First-principles data

According to DFT-r2SCAN, HoGa6 in P4/nbm has a cell volume per atom of 18.9 Å³ per atom.